{"compound": "ordered Cs0.5Rb0.5F", "space_group": "R-3m", "system": "(11-20) slab, 8.4 Å thick layer", "method": "PBE+D3", "EA [eV]": 0.9}
{"compound": "stishovite (SiO2)", "space_group": "P42/mnm", "system": "(110) surface, 11.9 Å film", "method": "HSE06@PBE", "EA [eV]": 3.4, "expt.": "SiO2 (amorphous): electron affinity 0.9 eV (298 K)"}